First-principles data

[rev-vdW-DF2] AlBr2 adsorbate on Al3Ti(110), Al-terminated: nearest surface Ti distance from adsorbate Al = 2.58 Å, shortest adsorbate-surface Al-Al bond length = 2.89 Å, nearest surface Al distance from adsorbate Br = 2.80 Å, length of the Al–Br bond in the adsorbed state = 2.41 Å
[rev-vdW-DF2] Al(CH3CH(CH2)CH3)I adsorbed on Al-terminated γ-TiAl(110) (remark: some starts fell apart, so it may be short-lived): nearest surface Ti distance from adsorbate Al = 2.66 Å, shortest adsorbate-surface Al-Al bond length = 2.85 Å, nearest surface Al distance from adsorbate I = 2.75 Å, length of the Al–C bond in the adsorbed state = 2.00 Å, longest carbon-carbon bond length in the adsorbate = 1.54 Å, length of the Al–I bond in the adsorbed state = 2.90 Å